Crystal  Space group  System  Functional  Remark  Result
Mg3Pd4Al  I4/mmm  -  GGA-PBEsol  -  density of electronic states g(E) within roughly 0.4 eV on either side of the Fermi level 0.386 states/eV per atom
CaO$_{6}$Sr$_{2}$Ta  P2$_{1}$/c  Y at the Ca position (YCa), 1 out of 4  HSE06 hybrid DFT  -  density of electronic states g(E) within roughly 0.4 eV on either side of the Fermi level 0.623 states/eV per atom
1T-PtTe$_{2}$  -  -  SG4  doubtful: it relaxed to a cell whose proportions differ from the given one's by over 8%  density of electronic states g(E) within roughly 0.4 eV on either side of the Fermi level 0.397 states/eV per atom
C$_{4}$Hf$_{5}$N$_{2}$Ta  P$\bar{3}$m1  neutral N vacancy (VN), supercell size: 36 atoms  r2SCAN meta-GGA  -  density of electronic states g(E) within roughly 0.4 eV on either side of the Fermi level 0.176 states/eV per atom
C15 Co$_{2}$Ti  -  Ba at the Ti position (BaTi), 1 out of 8  vdW-DF2  -  density of electronic states g(E) within roughly 0.4 eV on either side of the Fermi level 1.532 states/eV per atom
Fe$_{2}$MnNi$_{3}$  P4/mmm  Cu at the Ni position (CuNi) (site 3 of 4), dopant: Cu, 16.7%  GGA-PBEsol  -  density of electronic states g(E) within roughly 0.4 eV on either side of the Fermi level 1.045 states/eV per atom; spin polarization around the Fermi energy 0.55 %; total magnetization of the cell 15.45 Bohr magnetons; largest local magnetic moment (spin contribution) 2.540 Bohr magnetons
CaNiSb$_{2}$  P4/nmm  neutral Ca vacancy (VCa), supercell size: 32 atoms  BLYP  -  density of electronic states g(E) within roughly 0.4 eV on either side of the Fermi level 0.577 states/eV per atom
La2Pt2Pd4B  I4/mmm  neutral N interstitial, 36-atom cell  MS-PBEl  -  density of electronic states g(E) within roughly 0.4 eV on either side of the Fermi level 0.291 states/eV per atom
As$_{2}$Ca$_{3}$P  P$\bar{6}$2m  neutral As antisite on the P site (AsP), supercell size: 36 atoms  GGA-PBEsol  -  density of electronic states g(E) within roughly 0.4 eV on either side of the Fermi level 0.119 states/eV per atom
FeO$_{8}$RuSr$_{4}$  Cmmm  -  GGA-PBEsol  -  density of electronic states g(E) within roughly 0.4 eV on either side of the Fermi level 0.387 states/eV per atom; spin polarization around the Fermi energy -42.80 %; largest local magnetic moment (spin contribution) 2.246 Bohr magnetons
Ga$_{2}$LaPd$_{5}$Y  P4/mmm  neutral Pd self-interstitial (Pd$_\text{i}$), supercell size: 36 atoms  r2SCAN+rVV10+SOC  -  density of electronic states g(E) within roughly 0.4 eV on either side of the Fermi level 0.443 states/eV per atom
ordered Zr$_{0.25}$Ti$_{0.75}$Fe  P4/mmm  neutral H interstitial (H$_\text{i}$), supercell size: 32 atoms  optPBE-vdW  -  density of electronic states g(E) within roughly 0.4 eV on either side of the Fermi level 0.618 states/eV per atom; spin polarization around the Fermi energy 4.52 %; total magnetization of the cell 0.583 Bohr magnetons; largest local magnetic moment (spin contribution) 0.274 Bohr magnetons